| Compound | Space group | Case | lab value | Method | Remark | Result |
|---|---|---|---|---|---|---|
| Sc2WRh9 | P4/mmm | Ta substituting for Sc, on 1 of 8 sublattice sites | - | DFT (PBEsol) | - | substitution energy E_sub -0.28 eV |
| XA-type Mn2FeAl(110) surface | - | d_slab = 6.0 Å | - | DFT (PBEsol) | doubtful | density of electronic states g(E) within roughly 0.2 eV on either side of the Fermi level 1.026 states/eV per atom; spin polarisation of the electronic states near the Fermi level -7.94 %; maximum spin magnetic moment on a single atom 3.018 μ_B |
| RuBi2O6 | C2/m | S substituting for Bi (8-fold site), 1 in 8 | - | r2SCAN meta-GGA | - | lattice parameter a 16.17 Å; lattice parameter b 3.753 Å; lattice constant c 8.279 Å; average of the 8 shortest interatomic distances from the doping site 2.585 Å; atomic volume change ΔΩ/Ω0 3.936 % |
| Zn4Si3GeO12 | Cm | - | - | rigid-ion Morse (force field) | - | highest Γ-point phonon frequency of the simulation cell 1054 cm^-1 |
| VPd14Ga | P4/mmm | neutral antisite Ga on the Pd sublattice (site 5 of 5), simulation box of 32 atoms | - | r2SCAN meta-GGA | - | average outward displacement of the defect's nearest neighbors -0.036 Å; maximum host-atom displacement 0.379 Å |
| NbNi3(0001) surface | R-3m | d_slab = 12.8 Å | - | r2SCAN meta-GGA | - | E_vac − EF 4.92 eV |
| In5Ga3NAs7 | R3 | - | - | r2SCAN meta-GGA | - | formation energy from the elements -0.15 eV/atom |
| AlSCl | P3m1 | 2D slab, 2 monolayers | - | HSE06+BSE | - | lowest direct exciton binding energy 0.552 eV |
| RbCu2I3 | Pnma | - | - | r2SCAN meta-GGA | - | atomic volume 34.6 Å³ per atom |
| Ga4Al4N5As3 | Cm | neutral Ga vacancy (next to 2 N), 32-atom cell, from the pure elements | - | HSE06 hybrid DFT | doubtful: it includes the strain energy of another functional's geometry | defect formation enthalpy ΔHf 1.21 eV |
| Mg3YCu8 | Cm | neutral missing Cu atom (site 4 of 4), simulation box of 36 atoms | - | DFT-LDA | - | density of electronic states g(E) within roughly 0.4 eV on either side of the Fermi level 0.451 states/eV per atom |
| cubic perovskite SrFeO3 | Pm-3m | Cu substituting for Fe, 1 in 8 | - | r2SCAN+rVV10 | doubtful | substitution energy E_sub 3.23 eV |
| MgPbS2 | C2/m | - | - | DFT (PBEsol) | - | calculated minimum direct band gap 1.789 eV |
| Ga2Se3 | C2/m | sheet, 2 layers | bulk Ga2Se3 (α, sphalerite, F-43m): smallest direct gap 2.1 eV | rVV10 | - | calculated minimum direct band gap 1.005 eV |
| Fr2NiH3F | Fmm2 | - | - | HSE06 hybrid DFT | - | atomic volume 24.7 Å³ per atom |
| Ag3Cu2 | P4/mmm | - | - | r2SCAN meta-GGA | - | density of electronic states g(E) within roughly 0.4 eV on either side of the Fermi level 0.276 states/eV per atom |
| Ti5Rh4Pt | P4/mmm | (101) surface, 11.4 Å film | - | r2SCAN meta-GGA | - | avg. NN distance rNN 2.587 Å; film thickness (nucleus to nucleus) 10.59 Å; separation of the closest pair of atoms 2.492 Å |
| Zr6CN4O | C2 | - | - | HSE06 hybrid DFT | - | formation energy from the elements -1.87 eV/atom |
| Sr3In2Sn2 | Immm | Ge substituting for Sn, on 1 of 10 sublattice sites | - | r2SCAN meta-GGA | - | density of electronic states g(E) within roughly 0.4 eV on either side of the Fermi level 0.306 states/eV per atom |
| CuCdAlS3 | Cm | neutral missing Al atom, supercell size: 36 atoms, reference: pure elements | - | r2SCAN meta-GGA | - | defect formation enthalpy ΔHf 4.57 eV |
| Co2Ir3Al5 | C2/m | - | - | r2SCAN meta-GGA | - | density of electronic states g(E) within roughly 0.4 eV on either side of the Fermi level 0.395 states/eV per atom |
| InAl5P4Sb2 | P3m1 | Ga substituting for Al (site 1 of 5), on 1 of 15 sublattice sites | - | optB88-vdW | doubtful: it includes the strain energy of another functional's geometry | substitution energy E_sub 0.73 eV |
| PbVAsO6 | P312 | neutral Li interstitial, 27-atom cell | - | MGGAC | - | calculated largest energy gap near the Fermi level 0.295 eV; calculated HOMO-LUMO gap 0.000 eV |
| ScOBr | - | Ti substituting for Sc in a sheet, 1 in 8 | - | HSEsol | - | E_vac − E_CBM 3.83 eV |